First-principles data

Compound; Space group; Case; lab value; Method; Remark; Electron effective mass [m_e]
PbH3Br; Cmc2_1; pressurized to 7.5 GPa; -; rev-vdW-DF2; -; 0.25
C6H2F4O2; P2_1/c; pressurized to 1 GPa; -; mBEEF; -; 0.62
C9H9ClN2O2; P-1; under biaxial strain of +0.8% in the (001) plane; -; r²SCAN+D3(BJ); doubtful; 2.69
MgMoN2; P6_3/mmc; +1% strain along the [11-20] axis, no transverse cell relaxation; -; DFT (LDA); -; 0.58
corundum-type In2O3; -; applied [0001]–[1-100] shear of +1.5%; unstrained In2O3 (Ia-3): electron mass 0.3 m_e (crystalline); GLLB-SC; doubtful: the differences between the cells may be largely numerical noise or rounding; 0.23
NaB6C; Amm2; under biaxial strain of +2% in the (001) plane; -; DFT-HSE06; -; 0.35
SiCl4; C2/c; -; -; rev-vdW-DF2; -; 0.67
AuCl3; P21/c; +1% biaxial strain in the (001) plane; -; r²SCAN+D3(BJ); -; 2.04